Formula, Symmetry, System, Method, Result
BaCu2FeS4, I-42m, -, SevenNet-0 (machine-learned potential), bulk modulus 53 GPa
Al2AsGa2N3, No. 156, under uniaxial strain of -1.2% in the [0001] direction, HSE06, calculated band gap 0.00 eV
HfC12, Fm-3m, -, WC+SOC, density of states within about 0.4 eV of the Fermi level 0.420 states/eV per atom
Ta6WSi, Pm-3, -, SevenNet-0 (machine-learned potential), bulk modulus 213 GPa
Mg2La3Sn, Cmmm, +2.4% uniaxial strain along [010], r2SCAN, longest distance from La to its first shell of neighbours 4.014 Å; mean transverse strain -0.685 %
HfNbS4, No. 10, -, LAK, density of states within about 0.2 eV of the Fermi level 0.394 states/eV per atom
ordered Hf1.5Zr1.5TaN, No. 69, -, HISS, calculated band gap 0.00 eV
In3Pd2Y3, No. 189, under biaxial strain of -0.8% in the (0001) plane, r2SCAN, volume 23.2 Å³ per atom